DFT results

BaS2 (C2/c), arsenic dopant on a sulfur site (As_S), 6.25% As | PBE | maximum local spin moment: 0.208 μB
bcc In, (001) surface, 9.5 Å film | PBEsol (remark: doubtful: it includes the strain energy of another functional's geometry) | surface energy: 0.51 J/m^2; vs experiment: In (I4/mmm): mean surface energy 0.6 J/m²